Cu4Y3Si2 (110) surface (space group C2/m), d_slab = 7.6 Å by HSE -> calculated energy gap 0.00 eV
Al3GaCo4 (space group Pmmm) by AM05 -> density of electronic states g(E) within roughly 0.4 eV on either side of the Fermi level 0.530 states/eV per atom
Ga3Co2Ti3 (space group P31m), neutral gallium on the titanium site, 24-atom supercell, elemental reference states by HSE (remark: doubtful: it includes the strain energy of another functional's geometry) -> E_form 1.48 eV
WCa2SrN4 (space group Pmn21), strontium-site silver, on 1 of 4 sublattice sites by MACE-MPA-0 (machine-learned potential) -> ΔE_sub 3.51 eV
Cr3Si-type RhNb3, rhodium-site gold, Au doping level: 6.25% by optB88-vdW -> density of electronic states g(E) within roughly 0.4 eV on either side of the Fermi level 0.951 states/eV per atom
Ga7InP8 (space group Amm2), phosphorus-site nitrogen (site 3 of 4), on 1 of 16 sublattice sites by r²SCAN -> unit-cell parameter a 7.726 angstrom, b 7.717 angstrom, lattice parameter c 10.85 angstrom, average bond length at the dopant site (4 nearest neighbors) 2.073 angstrom, lattice volume change on a per-atom basis -3.225 %
SnGe4C (010) surface (space group Cm), d_slab = 3.8 Å by LDA (remark: doubtful: it includes the strain energy of another functional's geometry) -> specific surface energy 0.80 J/m^2
SnTiHf2Te5S3 (space group Pm) by r2SCAN+D3(BJ) -> density of electronic states g(E) within roughly 0.4 eV on either side of the Fermi level 0.273 states/eV per atom, energy relative to the composition-weighted average of Hf2TiSnS8 and Hf2TiSnTe8 in their P2/m forms 36.80 meV atom⁻¹
Cd3Se2Te (space group Fdd2) by HSE -> atomic volume 31.0 Å³/atom
Al2Cu3Au2, (001) slab, ~13 Å thick, indexed on the ordered crystal's axes, outermost Al replaced by Si by GGA-PBEsol -> workfunction 5.11 eV
SnTe2 (110) surface (space group Pa-3), d_slab = 7.9 Å by r²SCAN (remark: doubtful: the cells may differ in a second way, such as a distortion that only some of them made, so their differences needn't come from the stated change) -> ionization energy 4.49 eV
Ta2BP (space group P63/mmc) by r2SCAN-L -> density of electronic states g(E) within roughly 0.4 eV on either side of the Fermi level 0.221 states/eV per atom